Simulation summary

With revPBE, we obtain for CrB-type CaSi (remark: doubtful) an avg. Fermi velocity v_F of 3.454 10⁵ m/s.
With GGA-PBEsol, we obtain for ScInAl2N4 (R3m) a calculated lowest direct band-gap energy E_dir of 2.369 eV.